Calculated properties

1. monoclinic Al$_{7}$BN$_{8}$ (Cm, monoclinic), Sc on the Al site, ordered-alloy cell, site 4b, N coordination number 4, mean interatomic distance to these N atoms 1.90 Å: DFT-r2SCAN (remark: may be far off, from a poor partition) Bader charge of the Sc atom (defect charge +2) 1.86 e, Bader charge of the Sc atom (defect charge 0) 1.88 e, Bader charge of the Sc atom (defect charge -1) 1.70 e, Bader charge of the Sc atom (defect charge -2) 1.72 e